Simulation summary

- OH-terminated α-cristobalite SiO2(101) bearing 4.9 single Si–OH groups per square nanometer, surface O atom (bonded to Si, and to Hf of the adsorbate; 0.4 Å below the adsorbate-free surface's top heavy atom) beside the adsorbed product of the step Hf-O-H* + SiCl4 → Hf-O-SiCl3* + HCl (earlier: HfCl4 binds at O-H and loses Cl as HCl, then H2O replaces the grafted group's Cl with OH, releasing HCl (three times)), surface coverage 0.61 nm⁻²: r2SCAN on r2SCAN+rVV10 geometries (remark: the product may have lower forms) Bader atomic charge q(O) in the electronic ground state -1.44 e, final-state partial charge on O from Bader analysis, including the charge of the core hole -0.82 e
- IGZO (InGaZnO4) in P2/m, Al_Zn-O_i pair, ordered Ga and Zn rows, Q = +1, site: O, coordination: 2 × Ga (d = 1.89–1.90 Å) + 2 × Zn (d = 1.99–2.34 Å): r2SCAN meta-GGA Bader atomic charge at a single O site (distance to defect centre: 1.0 Å) -0.78 e, Bader atomic charge at a single O site (distance to defect centre: 1.8 Å) -1.41 e, partial charge q from Bader analysis of one O atom 2.0 Å away from the defect center, the lower in signed value of 2 types there -1.44 e, net Bader charge of one oxygen atom located 2.0 Å from the center of the defect, for the higher-valued of 2 kinds of site there -0.71 e, Bader atomic charge at a single O site (distance to defect centre: 2.1 Å) -1.42 e, Bader atomic charge at a single Ga site (distance to defect centre: 2.6 Å) 1.89 e
- Mo(110)-(2×1) with 0.5 ML of O in threefold hollow sites, O atom (bonded to C, and to 2 Mo of the surface) of intact adsorbed acetic acid, surface coverage 0.89 nm⁻²: r2SCAN on r2SCAN+rVV10 geometries Bader atomic charge q(O) in the electronic ground state -1.27 e, final-state partial charge on O from Bader analysis, including the charge of the core hole -0.79 e, screening electrons gained by the adsorbate with the core hole (Bader count, which overstates charge transfer) 0.58
- clean m-HfO2(001), O atom (in ClMoO2; bonded to Mo) of reacted MoO2Cl2 (split into ClMoO2 (on Hf and O) and Cl (on Hf)), surface coverage 0.95 nm⁻²: r2SCAN on r2SCAN+rVV10 geometries (remark: the surface is metastable, as it has a lower form; other products may be lower) Bader atomic charge q(O) in the electronic ground state -0.72 e, final-state partial charge on O from Bader analysis, including the charge of the core hole -0.46 e, screening electrons gained by the adsorbate with the core hole (Bader count, which overstates charge transfer) 0.46
- sapphire (alumina), Zr_Al, charge +1, atom: O with 3 Al at 1.85 to 2.01 Å and 1 Zr at 1.98 Å, 2.0 Å from the defect: r2SCAN meta-GGA ground-state q_Bader(O) -1.54 e, change in O Bader charge relative to the perfect crystal 0.13 e
- adsorbate-free cubic-phase TaN(100) with structural distortion, O atom (bonded to H and C, and to Ta of the surface; donating an H bond to O) of intact adsorbed hexafluoroacetylacetone (enol), surface coverage 0.65 nm⁻²: r2SCAN on r2SCAN+rVV10 geometries (remark: the thin slab distorts; the surface is metastable, as it has a lower form) Bader atomic charge q(O) in the electronic ground state -1.18 e, final-state partial charge on O from Bader analysis, including the charge of the core hole -0.77 e, screening electrons gained by the adsorbate with the core hole (Bader count, which overstates charge transfer) 0.54
- rutile tin dioxide, In_Sn-V_O pair, charge state +1: r2SCAN meta-GGA Bader atomic charge at a single O site (distance to defect centre: 2.1 Å) -1.25 e, average net Bader charge of 2 oxygen atoms at a distance of 2.3 Å from the defect centre -1.27 e, Bader atomic charge at a single O site (distance to defect centre: 2.5 Å) -1.27 e, Bader atomic charge at a single Sn site (distance to defect centre: 2.7 Å) 2.47 e, average net Bader charge of 2 oxygen atoms at a distance of 3.1 Å from the defect centre -1.27 e, Bader atomic charge at a single Sn site (distance to defect centre: 3.2 Å) 2.46 e
- zinc oxide (ZnO), Li_Zn-H_i pair, charge 0, atom: O with 1 H at 0.97 Å and 3 Zn at 2.04 Å, 1.0 Å from the defect: r2SCAN meta-GGA ground-state q_Bader(O) -1.29 e, change in O Bader charge relative to the perfect crystal -0.02 e
- Si(100)-2×1 surface saturated with H–Si–Si–OH dimers, all oriented the same way within a row, surface O atom (bonded to H and Si, and to Al of the adsorbate; donating an H bond to O; level with the adsorbate-free surface's top heavy atom) beside intact adsorbed AlEt3, surface coverage 0.85 nm⁻²: r2SCAN on r2SCAN+rVV10 geometries Bader atomic charge q(O) in the electronic ground state -1.56 e, final-state partial charge on O from Bader analysis, including the charge of the core hole -0.96 e
- m-phase HfO2(010) film between TiN(001) contacts with 3.7 added oxygen atoms per square nanometer, O atom (bonded to 1 Nb at 1.94 Å and 2 Hf at 2.05 to 2.24 Å; bonded to the added Nb; 4.3 Å into the monoclinic HfO2(010) from the electrode's outer plane) at Nb on Hf's site (2.9 Å into the monoclinic HfO2(010) from the electrode's outer plane) in a stack: r2SCAN meta-GGA (remark: one small model of the interface) net atomic charge of O from Bader analysis of the ground state -1.27 e, increase in electron population on the core-hole atom from states within about 1 eV of the Fermi energy 0.01
- O-terminated TiN(111) (1 ML of O on the sites of the next N layer, with H on one third of the O atoms), surface O atom (bonded to H, and to C of the adsorbate; donating an H bond to O; 2.0 Å above the adsorbate-free surface's top heavy atom) beside reacted butanal (turned into C4H9O2 (with OH from the slab, on Ti)), surface coverage 1.08 nm⁻²: r2SCAN on r2SCAN+rVV10 geometries (remark: an idealized termination; other products may be lower) Bader atomic charge q(O) in the electronic ground state -1.21 e
- bare NiSi(010), in the setting Pnma, whose b is the shortest axis, O atom (bonded to H and C, and to Si of the surface) of intact adsorbed iPrOH, coverage 0.89 per nm²: r2SCAN on r2SCAN+rVV10 geometries (remark: the thin slab distorts; the surface is metastable, as it has a lower form) Bader atomic charge q(O) in the electronic ground state -1.34 e, final-state partial charge on O from Bader analysis, including the charge of the core hole -0.86 e, screening electrons gained by the adsorbate with the core hole (Bader count, which overstates charge transfer) 0.44
- 0.25 ML O(fcc)/Ir(111)-(2×2), O atom (bonded to O, and to 2 Ir of the surface) of intact adsorbed O3, surface coverage 0.98 nm⁻²: r2SCAN on r2SCAN+rVV10 geometries (remark: at best metastable, as a reacted form is lower) Bader atomic charge q(O) in the electronic ground state -0.40 e, final-state partial charge on O from Bader analysis, including the charge of the core hole -0.30 e, screening electrons gained by the adsorbate with the core hole (Bader count, which overstates charge transfer) 0.82
- hydroxylated monoclinic ZrO2(-111), with 4.5 bridging OH per nm², surface O atom (bonded to Zr, and to Zr of the adsorbate; 0.6 Å above the adsorbate-free surface's top heavy atom) beside the adsorbed product of the step (O)2Zr(NMe2)2* + H2O → (O)2Zr(NMe2)(OH)* + HNMe2 (earlier: Zr(NMe2)4 binds at O-H and loses NMe2 as HNMe2, then the grafted group loses NMe2 as HNMe2 to another O-H), coverage 0.75 per nm²: r2SCAN on r2SCAN+rVV10 geometries (remark: the product may have lower forms) Bader atomic charge q(O) in the electronic ground state -1.22 e, final-state partial charge on O from Bader analysis, including the charge of the core hole -0.74 e
- c-indium oxide, Si_In-V_In pair, -2 charge state, at the In site coordinated by 6 O (2.18 Å) and the one coordinated by 6 O (2.13–2.23 Å): r2SCAN meta-GGA average net Bader charge of 2 oxygen atoms at a distance of 1.5 Å from the defect centre -1.48 e, Bader atomic charge at a single In site (distance to defect centre: 2.7 Å) 1.92 e, Bader atomic charge at a single O site (distance to defect centre: 2.7 Å) -1.48 e, Bader atomic charge at a single O site (distance to defect centre: 2.8 Å) -1.24 e, Bader atomic charge at a single O site (distance to defect centre: 3.0 Å) -1.25 e, Bader atomic charge at a single In site (distance to defect centre: 3.0 Å) 1.94 e
- beta-gallium oxide in C2/m, C_O-Ga_i pair, charge +3, on the Ga site with 4 O at 1.84 to 1.87 Å and the O site with 3 Ga at 1.84 to 1.94 Å, atom: O with 1 C at 1.56 Å and 3 Ga at 1.98 to 2.17 Å, 1.6 Å from the defect: r2SCAN meta-GGA ground-state q_Bader(O) -1.16 e, change in O Bader charge relative to the perfect crystal 0.14 e